We ran r2SCAN meta-GGA on NaYIrO4 (Pnma, no. 62) and found that its mass loss as O2 in the first decomposition step is 5.1 %.